formula & space group & system & method & remark & closest nitrogen–oxygen distance, charge state +4 [Å] & off-center displacement of N (charge state +4) [Å] \\
\hline
B-tantalum pentoxide & C2/c & N_O defect, 8f Wyckoff site, 2 Ta neighbours, mean distance 1.92 Å & HSE06 & this charge state isn't settled & 1.29 & 1.93 \\